[r2SCAN+rVV10] Pca2₁ HfO₂ with 6.25% Sc on cation sites, compensated by vacancies on 1.56% of O sites, (111)-oriented film at -2% biaxial strain, single Hf₃₀Sc₂O₆₃ special quasirandom structure: average Born effective charge of Sc = 3.91 e, average Born effective charge of Hf = 5.18 e, average Born effective charge of O = -2.59 e
[r2SCAN+rVV10] Pca2₁ Hf₀.₅Zr₀.₅O₂ with 6.25% Sc on cation sites, compensated by vacancies on 1.56% of O sites, (111)-oriented film at +2% biaxial strain, single Hf₁₅Zr₁₅Sc₂O₆₃ special quasirandom structure: average Born effective charge of Sc = 3.92 e, average Born effective charge of Hf = 5.21 e, average Born effective charge of Zr = 5.30 e, average Born effective charge of O = -2.63 e
[r2SCAN+rVV10] tetragonal (P42/nmc) ZrO2 with Sc on 6.25% of the cation sites and compensating vacancies on 1.56% of the O sites, clamped to the polar phase's (001) plane at -2% biaxial strain, in its own lowest orientation, one quasi-random Zr30Sc2O63 cell: average Born effective charge of Sc = 4.00 e, average Born effective charge of Zr = 5.44 e, average Born effective charge of O = -2.72 e
[r2SCAN+rVV10] monoclinic (P21/c) Hf0.5Zr0.5O2 with Sc on 12.5% of the cation sites and compensating vacancies on 3.12% of the O sites, clamped to the polar phase's (111) plane at +2% biaxial strain, in its own lowest orientation, one quasi-random Hf14Zr14Sc4O62 cell: average Born effective charge of Sc = 3.89 e, average Born effective charge of Hf = 5.14 e, average Born effective charge of Zr = 5.21 e, average Born effective charge of O = -2.59 e